Within r2SCAN with independent particles and HSE06's gap, at 589 nm, magnesium manganese tantalum oxide (Mg₂Mn₂Ta₂O₉) [P3̄c1, trigonal] (gap: HSE06, wavelength: 589, thickness: 500) is found to have a sub-direct-gap refractive index n(589 nm) of 2.05 and a birefringence at 589 nm (if below the direct band gap) of 0.061.

Within r2SCAN with independent particles and r2SCANh's gap, at 589 nm, Mg4Hg4Si8P15N [P1] (gap: own, wavelength: 589, thickness: 500) is found to have a sub-direct-gap refractive index n(589 nm) of 3.41 and a birefringence at 589 nm (if below the direct band gap) of 0.125.

Within r2SCAN+U with independent particles and HSE06's gap, at 589 nm, Cu₂NiO₅Si [C2/m, monoclinic] (gap: HSE06, wavelength: 589, thickness: 500) is found to have a sub-direct-gap refractive index n(589 nm) of 1.96 and a birefringence at 589 nm (if below the direct band gap) of 0.065.

K₂TiO₃ (potassium metatitanate) [Cmcm, orthorhombic] (gap: HSE06, wavelength: 589, thickness: 500) was studied in r2SCAN with independent particles and HSE06's gap, at 589 nm, where its sub-direct-gap refractive index n(589 nm) equals 1.81 and its birefringence at 589 nm (if below the direct band gap) equals 0.071.

Within r2SCAN with independent particles and G0W0's gap, at 589 nm, wolframite InTaO4 [P2/c] (gap: G0W0, wavelength: 589, thickness: 500) is found to have a sub-direct-gap refractive index n(589 nm) of 2.06 and a birefringence at 589 nm (if below the direct band gap) of 0.065.

cesium silver zirconium telluride (Cs₂Ag₂ZrTe₄) [C222, orthorhombic] (gap: HSE06, wavelength: 589, thickness: 500) was studied in r2SCAN with independent particles and HSE06's gap, at 589 nm, where its sub-direct-gap refractive index n(589 nm) equals 2.86 and its birefringence at 589 nm (if below the direct band gap) equals 0.052.

tetragonal spinel manganese orthotitanate (gap: HSE06, wavelength: 589, thickness: 500) was studied in r2SCAN+U with independent particles and HSE06's gap, at 589 nm, where its sub-direct-gap refractive index n(589 nm) equals 2.25 and its birefringence at 589 nm (if below the direct band gap) equals 0.024.

Within r2SCAN with independent particles and G0W0's gap, at 589 nm, TaBO4 [I41/amd] (gap: G0W0, wavelength: 589, thickness: 500) is found to have a sub-direct-gap refractive index n(589 nm) of 2.10 and a birefringence at 589 nm (if below the direct band gap) of 0.063.